{"formula": "V_O–H pair near the SiO2/GaN heterointerface on the polar faces", "case": "1.4 Å from the N-face GaN (000-1) interface (interface 2) into the amorphous SiO2", "xc": "r2SCAN", "remark": "one site in one model; a metastable level in HSE06; the passivant doesn't stay bonded at the defect; a nearby site is lower; a lower state of another sort isn't counted; the same calculation in HSE06 missed its lab check", "trap energy ET − EV for the +2/+1 transition, with respect to the GaN valence band [eV]": 0.39}